Calculated properties

With PBEsol, we obtain for thortveitite-type magnesium pyrophosphate (+1.6% biaxial (001) strain at constant perpendicular cell length) a calculated band-gap energy of 5.17 eV.
With vdW-DF-cx, we obtain for LiPt₆Pd (space group P4/mmm) (-3% axial strain in the [001] direction) a calculated band-gap energy of 0.00 eV.
With r2SCAN0, we obtain for KMgAs (space group P4/nmm) a calculated band-gap energy of 3.03 eV.
Calculations on ZrFe4Al8 (space group I4/mmm) (spins alternating (110) planes) with PBEsol yield a calculated band-gap energy of 0.00 eV.
Calculations on Sr₂ZrSnO₆ (space group P4/mbm) with HSE06@PBE yield a calculated band-gap energy of 4.26 eV.
With PBE+D3(BJ), we obtain for Mo₃ReS₅Se₃ (space group P3m1) a calculated band-gap energy of 0.00 eV.
Calculations on LaCuHf₂O₆ (space group P4/mmm) (fixed LaCuTi₂O₆ cell) with HSEsol yield a calculated band-gap energy of 2.72 eV.
With HSEsol, we obtain for chromium(II,III) fluoride (Cr₂F₅) (space group C2/c) a calculated band-gap energy of 2.07 eV.